Calculated properties

Calculations on ZnV₃ (space group Pm3̄m) (no spin) with DFT-LDA (remark: doubtful: it includes the strain energy of another functional's geometry) yield a total energy referenced to the ferromagnetically initialised calculation of -0.35 meV per V atom. With r2SCAN+D3(BJ), we obtain for Sn₂V₂S₃Se₅ (space group P3m1) (no spin) (remark: doubtful: it includes the strain energy of another functional's geometry) a total energy referenced to the ferromagnetically initialised calculation of 342.8 meV per V atom. With r²SCAN, we obtain for VPt3Se4Te4 (space group P3m1) (no spin) (remark: doubtful: it includes the strain energy of another functional's geometry) a total energy referenced to the ferromagnetically initialised calculation of 404.4 meV per V atom. Calculations on Ag₈V (space group I4/mmm) (spins alternating (101) planes) with r²SCAN (remark: doubtful: it includes the strain energy of another functional's geometry) yield a total energy referenced to the ferromagnetically initialised calculation of -21.84 meV per V atom. With DFT-LDA, we obtain for VSnPtSe6 (space group Cm) (no spin) (remark: doubtful: it includes the strain energy of another functional's geometry) a total energy referenced to the ferromagnetically initialised calculation of 46.46 meV per V atom. With MS-PBEl, we obtain for VSe₂ (space group P3̄m1) (spins alternating (10-11) planes) (remark: doubtful: it includes the strain energy of another functional's geometry) a total energy referenced to the ferromagnetically initialised calculation of 22.71 meV per V atom. With r²SCAN, we obtain for VSrF₆ (space group R3̄m) (spins alternating (10-11) planes) (remark: doubtful: it includes the strain energy of another functional's geometry) a total energy referenced to the ferromagnetically initialised calculation of -13.26 meV per V atom. Calculations on NbTaV₂O₈ (space group Cmm2) (no spin) with DFT-LDA (remark: doubtful: it includes the strain energy of another functional's geometry) yield a total energy referenced to the ferromagnetically initialised calculation of 43.72 meV per V atom. Calculations on VPbS₃ (space group Cmc2₁) (spins alternating (001) planes) with DFT-LDA (remark: doubtful: it includes the strain energy of another functional's geometry) yield a total energy referenced to the ferromagnetically initialised calculation of 8.67 meV per V atom. With rVV10+SOC, we obtain for VNbS₂Se₂ (space group P3̄m1) (no spin) (remark: doubtful: the k-mesh, or the interpolation on it, may be too coarse) a total energy referenced to the ferromagnetically initialised calculation of 33.65 meV per V atom. Calculations on VWSTe₃ (space group P3m1) (spins alternating (0001) planes) with DFT-LDA (remark: doubtful: it includes the strain energy of another functional's geometry) yield a total energy referenced to the ferromagnetically initialised calculation of 0.24 meV per V atom. With RPA@PBEsol, we obtain for HfVS₄ (space group I4̄) (no spin) (remark: doubtful: it includes the strain energy of another functional's geometry) a total energy referenced to the ferromagnetically initialised calculation of 133.4 meV per V atom. With r2SCAN+D3(BJ), we obtain for V2Pt2Se5Te3 (space group P3m1) (spins alternating (0001) planes) (remark: doubtful: it includes the strain energy of another functional's geometry) a total energy referenced to the ferromagnetically initialised calculation of -1.17 meV per V atom. With r²SCAN, we obtain for NbVSr₂O₆ (space group C2/m) (spins alternating (010) planes) (remark: doubtful: it includes the strain energy of another functional's geometry) a total energy referenced to the ferromagnetically initialised calculation of -66.36 meV per V atom. Calculations on VSe₅ (space group Cmcm) (no spin) with rev-vdW-DF2 yield a total energy referenced to the ferromagnetically initialised calculation of 60.05 meV per V atom. With DFT-LDA, we obtain for H₂VO₃ (space group C2/c) (no spin) (remark: doubtful: it includes the strain energy of another functional's geometry) a total energy referenced to the ferromagnetically initialised calculation of -104.8 meV per V atom.